DFT results

compound, system, method, remark, net growth per cycle (GPC) of Al at 300 °C [atoms/nm²], net growth per cycle (GPC) of Ru at 300 °C [atoms/nm²]
"AB-type thermal ALD process (A = RuH2(PF3)4, B = Al(CH3CH(CH2)CH3)3) for RuAl on Al-terminated RuAl(100)", "doses: 10 Pa for 2 s then 100 Pa for 10 s, with 5 s purges", a mean-field microkinetic model on r2SCAN+rVV10//rev-vdW-DF2 (worse than guessing on published processes), "this model missed its lab check; growth from the precursor alone may be false; the cycles deposit an excess of the co-reactant's metal, with solid AlP favoured; the co-reactant alone keeps depositing its own metal", 130, 0.00